DFT results

Formula & Space group & Method & Smallest vertical gap relative to the band gap E_g, both from DD-r2SCANH [eV] \\
\hline
CaGa2Te4 & I422 & DD-r2SCANH with spin-orbit coupling & 0.46 \\